DFT results

* missing N atom near the interface of an Al2SiO5 film on GaN(0001), depth 6.1 Å in GaN, interface 2 = N-polar (000-1) GaN meeting Al2SiO5, 4 Ga nearest neighbours: HSE06 (remark: one site in one model; one charge is only metastable; this method missed its lab check) +1/-1 trap level above the valence band edge of amorphous Al2SiO5 4.25 eV, EC − Et (+1/-1, a-Al2SiO5) 1.47 eV